{"formula": "Ba2SeH2", "sg": "I4/mmm, tetragonal", "xc": "HSE06", "bulk modulus [GPa]": 36}
{"formula": "Al2NP", "sg": "Pmc21, orthorhombic", "xc": "r²SCAN+D3(BJ)-ATM", "hole mass (harmonic mean over directions) [m_e]": 0.446}